Calculations on TmSeF [#62] with r²SCAN yield an effective hole mass parallel to b of 0.35 m_0, an effective hole mass parallel to a of 1.1 m_0 and a hole effective mass along the c axis of 2.9 m_0.
Calculations on FrYPo2 [#194] with r²SCAN+rVV10 yield an in-plane (ab) hole effective mass of 0.39 m_0.
With r²SCAN+U, we obtain for CaLaFeMoO6 [#7] an effective hole mass parallel to b of 2.5 m_0, a hole effective mass at 3° from the a axis of 2.8 m_0 and a hole effective mass at 3 degrees from the direction perpendicular to the ab plane of 20 m_0.
With r²SCAN+U, we obtain for MnSO3 [R-3] an in-plane (ab) hole effective mass of 4.6 m_0 and a hole effective mass along the c axis of 5.2 m_0.
Calculations on ordered Mg0.75Hg0.25Cl2 [#166] with r²SCAN+rVV10 yield an in-plane (ab) hole effective mass of 1.6 m_0 and a hole effective mass along the c axis of 2.7 m_0.
With r²SCAN, we obtain for KNaLiPS4 [I-4] an in-plane (ab) hole effective mass of 2.7 m_0 and a hole effective mass along the c axis of 1.8 m_0.
Calculations on BaMg2Ga2N4 [#8] with r²SCAN yield a hole effective mass m_h* at 18° from [001] of 2.0 m_0, a hole effective mass at 18° from the a* axis of 2.1 m_0 and an effective hole mass parallel to b of 2.7 m_0.
Calculations on BeBrF [#14] with r²SCAN+rVV10 yield a hole effective mass along the c axis of 1.6 m_0 and an effective hole mass parallel to b of 3.4 m_0.